Simulation summary

[GGA-PBEsol] Ag2Ga2Se3S in C2: mean separation ⟨d⟩ between sulfur and its 4 closest neighbors = 2.388 Å, mean separation ⟨d⟩ between selenium and its 4 closest neighbors = 2.520 Å